Computed values

| Formula | Symmetry | Case | Theory | Remark | Result |
|---|---|---|---|---|---|
| aqueous TaO(OH)2-OTaO(OH)2 + HF2⁻ reaction (Ta–O cleavage, Ta2O5 cluster model) | - | 3 additional explicit waters, etchant concentration 1 mol/L, via initial coordination of the entering group to the metal | ωB97M-V/SMD//B3LYP-D4 | this method missed its lab check; includes the metal's uptake of water; the metal may hold too few waters; forms with a further bridge, which can be much lower, were left out | ΔE_elec of the reactant complex vs. separated reactants -136.7 kJ/mol; E_elec rel. to isolated reactants (TS1, Ta-F formation/H transfer) -111.0 kJ/mol; electronic energy ΔE of intermediate 1 (bond unbroken, new ligand other than H₂O on the metal centre) with respect to the free reactants -184.0 kJ/mol; electronic energy of the second transition state relative to the separated reactants (Ta-F forms and H transfer) -165.0 kJ/mol; ΔE_el of INT2 vs. separated reactants (scissile bond intact, new non-aqua ligand on the metal) -241.8 kJ/mol; electronic energy of TS3 (2 H transfers) relative to the separated reactants -177.1 kJ/mol |
| am-InGaZnO4 | - | Zn atom (neighbours O at 1.96, 2.01 and 2.10 Å; nearest metal Ga at 2.71 Å; 1.61 Å from the defect) at an O vacancy (charge +1; the missing O was bonded to 1 In, 1 Ga and 2 Zn; nearest metals Zn at 1.6 Å, Ga at 1.9 Å, Zn at 2.3 Å, In at 3.0 Å and Ga at 3.2 Å) | r2SCAN | a learned potential made the glass; the structure isn't a minimum in HSE06; this form is never the stable one in HSE06 | N_s↑ − N_s↓ in the atom's PAW sphere 0.058 electrons; p component of the local spin magnetization in the PAW sphere 0.044 electrons; d contribution to the atomic spin moment inside the PAW sphere 0.008 electrons |
| amorphous In-Ga-Zn oxide (In:Ga:Zn = 2:1:2) | - | O atom (neighbours Zn at 1.85 Å (which has 4 O), Zn at 1.90 Å (4 O), In at 2.11 Å (5 O)), defect-free, quenched sample 4, 1 eV broadening, energy scale calibrated to ZnO's measured peak | r2SCAN with half a core hole | such values missed their lab check; a learned potential made the glass | X-ray absorption onset E_onset at the O K edge (0.25 Mb criterion) 531.52 eV; center of mass of the O K-edge XAS spectrum between 528 and 548 eV 538.60 eV; photon energy of the 1st of 2 absorption maxima at the oxygen K edge 534.7 eV; hν at the 2nd of 2 O K-edge absorption maxima 537.2 eV |
| O_i in an amorphous-SiO2 stack bounded by Ru(0001) electrodes, with 1.1 more O atoms per nm² | - | interface 1, 1.2 Å from the electrode's surface plane, 10.5×10¹³ /cm² | HSE06 | one site in one model; only metastable here; run without spin; only its sign was checked against measurements | shift in electron barrier height (positive if the EWF increases) 0.15 eV |
| Ge(100)-(2×1) with 0.5 ML OH and 0.5 ML H (one of each on every dimer, OH all on one side of the row) | - | band of the bend of OH bonded to Ge (the lower in wavenumber of 2 such; one mode per cell) at the reacting site after the step O-H* + HfCl4 → O-HfCl3* + HCl, 1.3 nm² supercell | rev-vdW-DF2 | the product may have lower forms | wave number (harmonic) 879 cm⁻¹ |
| COS adsorbed on the bare (0001) facet of Ru | - | molecular adsorbate, areal density 0.99 nm⁻² | rev-vdW-DF2 | at best metastable, as a reacted form is lower in r2SCAN+rVV10 | shortest adsorbate–surface S–Ru distance 2.41 Å |
| zinc-blende AlP | F-43m | interstitial O, charge -2, no free-carrier scattering, 1e20 defects/cm³, 300 K, relaxation-time approximation | HSE06 (partly with r2SCAN force constants) + T-matrix and Boltzmann transport | the same calculation in r2SCAN missed its lab check on dopants that give free carriers; the defect's scattering is probably a little low | frequency below which phonons carry 50% of the heat 2.1 THz; phonon mean free path (MFP) at which cumulative κ reaches 50% of the total 380 nm |
| RhSi | Pnma | Ge on Si's site | PBEsol + defect scattering theory | not checked against measurements; only the initial slope, as a whole at.% may add far less | Tr(Δρ_0)/(3c) (c → 0) 9.21 μΩ cm per at.% |
| interstitial hydrogen near the interfaces of Si3N4 with the two polar faces of GaN | - | 5.4 Å into the GaN from interface 2, the N face, (000-1), of GaN against Si3N4, bonded to 1 Ga + 1 N at charge +1, bonded to 3 Ga at charge -1 | HSE06 | one site in one model; a metastable level; the H stays a proton, with its electrons on the stack's own atoms; this method missed its lab check; includes rebonding | optical (vertical) defect level for charge -1 → 0, referenced to the valence band edge of GaN 1.10 eV; energy gained by relaxing the defect in charge state 0 from the geometry of charge state -1 0.86 eV; ΔQ = (Σ m_i ΔR_i²)^½ between charge states 0 and -1 5.6 amu^½ Å |
| amorphous indium gallium zinc oxide with an atomic ratio of In:Ga:Zn = 1:4:1 | - | Ga atom (bonded to 5 O at 1.91 to 2.12 Å), defect-free quenched configuration #2 | LAK on r2SCAN geometries | such values missed their lab check; a learned potential made the glass | C_Q (e²qQ/h) of ⁷¹Ga 8.0 MHz |
| stepped silicon (001)-(2×1) surface, rebonded SB edge structure, all other surface sites capped by H | - | reaction SiHCl3(g) → SiHCl2* + Cl* (dissociative adsorption) at two neighbouring rebonded atoms at a step's foot (bare Ge and bare Ge), surface cell area 4.73 nm² | transition-state theory on HSE06-D3(BJ)//r2SCAN+rVV10 | r2SCAN+rVV10 missed its lab check on barriers | log10 r (r in s⁻¹ per free site), from the gas phase at 1 Torr and 400 °C 3.4; log10 r (r in s⁻¹ per free site), from the gas phase at 1 Torr and 600 °C 3.0; log10 r (r in s⁻¹ per free site), from the gas phase at 1 Torr and 800 °C 2.8; log10 r (r in s⁻¹ per free site), from the gas phase at 1 Torr and 1000 °C 2.7; log10 of the rate constant in s⁻¹ from the adsorbed state at 400 °C 10.4; log10 of the rate constant in s⁻¹ from the adsorbed state at 600 °C 10.8 |
| polar orthorhombic (Pca21) HfO2 with Gd on 12.5% of the cation sites, Ce on 6.25% of the cation sites and compensating vacancies on 3.12% of the O sites | - | stress-free, one quasi-random Hf26Gd4Ce2O62 cell | r2SCAN+rVV10 | not checked against measurements; the polar phase is strongly distorted; 4f levels left out | theoretical energy band gap (counting any defect levels) 2.07 eV |